First-principles data

When Rb4MgP2 (space group R-3m) is calculated with PBEsol, the cell volume per atom is 39.7 Å³ per atom.

When BSiPN4 (space group R3) (+4.5% biaxial strain in the (10-10) plane) is calculated with PBEsol, the cell volume per atom is 12.7 Å³ per atom.

When SnSi7 (space group Amm2) (+2.25% uniaxial strain along [001], other dimensions held) is calculated with GFN1-xTB (tight binding), the calculated band gap is 0.00 eV.

When Ag2SiS3 (space group Cmc21) is calculated with PBEsol, the enthalpy of formation is -0.39 eV/atom.

We ran r2SCAN on HfAlS (space group P4/nmm) and found that its D(E) averaged from about 0.2 eV below to about 0.2 eV above EF is 0.298 states/eV per atom, its polarization-averaged intraband plasma energy is 4.487 eV, its bare in-plane plasma frequency ωp,ab is 5.416 eV, its ħω_p,c is 1.316 eV, its orientationally averaged ρλ figure of merit is 19.74 10⁻¹⁶ Ω m² and its product of resistivity and electron mean free path in the ab plane is 14.15 10⁻¹⁶ Ω m².

We ran HSE06 on NaGaSe2S (space group Cm) and found that its cell volume per atom is 24.1 Å³ per atom.

We ran HSE06 on Mg3Nb2 (space group R-3m) (remark: without LO-TO splitting) and found that its maximum zone-center phonon frequency (no LO-TO splitting) is 260 cm-1.

When Na2CuPS4 (space group I-4) is calculated with HSEsol, the calculated band gap is 3.35 eV.

We ran r2SCAN on Rb2P3N3 (space group Fmmm) and found that its enthalpy of formation is 0.04 eV/atom.

We ran HSE06+D3(BJ) on HfVS2Se2 (space group P2/m) and found that its net magnetization is 0.17 μB/atom.

When CdZn2S2Se (space group Cmc21) is calculated with PBEsol (remark: doubtful), the average κL at 300 K is 8.841 W m⁻¹ K⁻¹ and the isotopically pure lattice thermal conductivity κ_pure at 300 K, averaged over x, y and z is 9.125 W m⁻¹ K⁻¹.

We ran PBEsol+D3(BJ) on Ga2SnI6 (space group R3) (remark: doubtful: it includes the strain energy of another functional's geometry) and found that its enthalpy of formation is -0.80 eV/atom.

When Pd5AgSi (space group P4/mmm) is calculated with r2SCAN+SOC, the calculated band gap is 0.00 eV.

When Cd7S4TeSe2 (space group Cm) is calculated with SevenNet-l3i5 (machine-learned potential) (remark: without LO-TO splitting), the maximum zone-center phonon frequency (no LO-TO splitting) is 265 cm-1.

We ran PBEsol on KAgF2 (space group P63/mmc) (+1.5% biaxial strain in the (11-20) plane) and found that its calculated direct band gap is 1.905 eV.

When Ge3P4 (space group P-43m) is calculated with PBEsol (remark: without LO-TO splitting), the maximum zone-center phonon frequency (no LO-TO splitting) is 359 cm-1.

When Mg2GeSe4 (space group I-42m) is calculated with HSE06 (remark: doubtful), the directional harmonic mean hole mass ⟨1/mh*⟩⁻¹ is 1.324 m_0.

We ran PET-MAD-S 1.6 (machine-learned potential) on Cd2Mg2SSe3 (space group Amm2) and found that its Voigt–Reuss–Hill shear modulus is 17.35 GPa, its isotropic Young's modulus in the Voigt–Reuss–Hill (VRH) scheme is 46.69 GPa, its VRH Poisson's ratio is 0.346, its polycrystalline P-wave velocity is 4.165 km/s, its speed of sound (shear waves, polycrystal) is 2.023 km/s and its ΘD (elastic) is 226.8 K.

We ran PBEsol on Ba2SeH2 (space group I4/mmm) (remark: without LO-TO splitting) and found that its maximum zone-center phonon frequency (no LO-TO splitting) is 855 cm-1.

When IBr3 (space group P-1) (at 2 GPa) is calculated with HSE06+D3, the calculated band gap is 1.91 eV.

When Cu2NiSiO4 (space group P2/m) (-1.6% uniaxial strain along [001]) is calculated with HLE17, the highest spin magnetic moment among all atomic sites is 1.548 μ_B.

We ran r2SCAN on CaAc2O4 (space group I4/mmm) and found that its density is 7.783 g/cm3, its average nearest-neighbor distance ⟨dNN⟩ is 2.245 Å, its unit-cell parameter a is 4.296 Å, its c-axis lattice parameter is 12.91 Å and its mean distance d_avg of the 4 nearest atoms from the Ca site is 2.148 Å.

When Ag8SF6 (space group R-3) (+1.5% biaxial strain in the (10-10) plane) is calculated with PET-MAD-S 1.6 (machine-learned potential) (remark: without LO-TO splitting), the maximum zone-center phonon frequency (no LO-TO splitting) is 349 cm-1.

When Pb5S3Se2 (space group C2/m) is calculated with PBEsol, the calculated band gap is 0.18 eV.